Formula & Space group & System & Theory & Remark & Result \\
\hline
SnSi7C8 & R3m & - & DFT-r2SCAN & - & electron effective mass 0.48 electron masses \\
Mg$_2$Sc$_3$AlO$_8$ & R$\bar{3}$m, no. 166 & - & MACE-MPA-0 (machine-learned potential) & - & lowest optical phonon at the zone centre (negative if imaginary) 138.3 cm⁻¹ \\
cubic perovskite CsHgF3 & Pm-3m & -3.6% biaxial strain in the (111) plane & DFT (LDA) & doubtful & hole mass (harmonic mean over directions) 0.733 m_e \\
Sc$_2$SiGeSe$_6$ & R3, no. 146 & - & DFT (LDA) & - & calculated band gap 0.98 eV \\
Zn$_3$WN$_4$ & I$\bar{4}$2m, no. 121 & - & DFT-r2SCAN & - & lattice constant a 4.615 Å; lattice constant c 9.114 Å; density 7.460 g/cm³; mean distance to the nearest neighbour 1.932 Å \\
SnGeSiO$_6$ & P312, no. 149 & -3% isotropic strain within the (0001) plane & SevenNet-l3i5 (machine-learned potential) & - & lowest optical phonon at the zone centre (negative if imaginary) 218.7 cm⁻¹ \\
Ti$_2$FeAl$_3$ & R$\bar{3}$m, no. 166 & - & DFT-r2SCAN & - & magnetic moment 0.26 μB per atom \\
InGa3NAs3 & Amm2 & - & DFT-HSE06 & - & formation energy -0.09 eV per atom \\
TaMoSi$_4$C$_6$ & P3m1, no. 156 & - & PBEsol+DMFT & - & largest lasting moment of a d shell in the paramagnet 0.180 μB; largest instantaneous moment of a d shell 1.757 μB; mass enhancement of the quasiparticles 1.052 \\
LaCoAl5 & P4/mmm & - & MACE-MPA-0 (machine-learned potential) & - & elastic constant C44 62.30 GPa; Poisson's ratio (Hill average) 0.206; longitudinal speed of sound in a polycrystal 6.402 km/s; transverse speed of sound in a polycrystal 3.894 km/s; elastic Debye temperature 485.4 K \\
TaMo$_7$ & P4/mmm, no. 123 & - & DFT-HSE06 & doubtful & density of states within about 0.2 eV of the Fermi level 0.449 states/eV per atom \\
Ga3PAs2 & I4/mmm & - & DFT-PBEsol & - & density of states within about 0.2 eV of the Fermi level 0.495 states/eV per atom; shear modulus (Hill average) 19.95 GPa; Young's modulus (Hill average) 55.62 GPa; elastic constant C11 115.5 GPa; elastic constant C12 101.7 GPa; elastic constant C13 48.41 GPa \\